Computed values

Task: estimate the r2SCAN meta-GGA result for BiKO12P4 (P21/c, no. 14).
Answer: elastic constant (C44) 44.1 GPa, elastic constant (C55) 28.6 GPa, elastic constant (C66) 36.0 GPa, elastic constant (C15) -6.7 GPa, elastic constant (C25) -14.6 GPa and elastic constant (C35) -14.6 GPa

Task: estimate the r2SCAN+U result for CsF5MnRb (Pmmm, no. 47).
Answer: field gradient Vzz (Cs) 10.4 ×10²¹ V/m², field gradient's asymmetry (Cs) 0.37, quadrupole coupling size (Cs) 0.861 MHz, highest NQR line (Cs) 0.182 MHz, field gradient Vzz (Rb) 5.80 ×10²¹ V/m² and field gradient's asymmetry (Rb) 0.06

Task: estimate the r2SCAN meta-GGA result for Ba3S7Ti2 (I4/mmm, no. 139).
Answer: energy of formation -2.01 eV per atom

Q: What does r2SCAN meta-GGA give for FHoSe (Pnma, no. 62) (remark: 4f levels left out)?
A: The gap slope with pressure is 7.7 meV/GPa, the theoretical gap slope with log volume is -0.64 eV, the theoretical least direct gap slope with log volume is -0.75 eV and the hydrostatic bulk modulus is 82.8 GPa.